DFT (r2SCAN) predicts that O₃RbTe in Cc, #9 has a total magnetic moment per atom of 0.0 Bohr magnetons per atom.
r2SCAN+rVV10 gives PdSSi in P2₁3, #198 a total magnetic moment per atom of 0.0 Bohr magnetons per atom.
DFT (r2SCAN) predicts that Hf3Al3C5 in R3m has a total magnetic moment per atom of 0.0 Bohr magnetons per atom.
hybrid DFT (HSE06) gives LaO₂SmTe in I4mm, #107 (remark: 4f moments left out) a total magnetic moment per atom of 0.0 Bohr magnetons per atom.
r2SCANh gives MnO₆V₂ in P4₂/mnm, #136 a total magnetic moment per atom of 0.6 Bohr magnetons per atom.
DFT (r2SCAN) predicts that Au₇Ca₃Ge₂Sn₂ in Imm2, #44 has a total magnetic moment per atom of 0.0 Bohr magnetons per atom.
r2SCAN+rVV10 gives SbAsO4 in P-1 a total magnetic moment per atom of 0.0 Bohr magnetons per atom.
r2SCAN+rVV10 predicts that BiCa₂ in I4/mmm, #139 has a total magnetic moment per atom of 0.0 Bohr magnetons per atom.
r2SCAN+rVV10 predicts that BrCaF in R-3m, #166 has a total magnetic moment per atom of 0.0 Bohr magnetons per atom.
r2SCAN+U predicts that Ni₂O₃ in P2₁/m, #11 (remark: the magnetic order is undecided) has a total magnetic moment per atom of 0.4 Bohr magnetons per atom.
DFT (r2SCAN) gives Ir₂O₇Sr in Imma, #74 a total magnetic moment per atom of 0.2 Bohr magnetons per atom.
hybrid DFT (HSE06) predicts that SnGeB6 in Imma has a total magnetic moment per atom of 0.0 Bohr magnetons per atom.
r2SCAN+rVV10 gives ZrNbS4 in P-3m1 (remark: the magnetic order is undecided) a total magnetic moment per atom of 0.1 Bohr magnetons per atom.
r2SCAN+rVV10 predicts that CuAu-ordered Ga2SbAs in P-4m2 has a total magnetic moment per atom of 0.0 Bohr magnetons per atom.
hybrid DFT (HSE06) predicts that Pb2ZrTiO6 in I4mm has a total magnetic moment per atom of 0.0 Bohr magnetons per atom.
DFT (r2SCAN) gives TlCl3 in Fddd a total magnetic moment per atom of 0.0 Bohr magnetons per atom.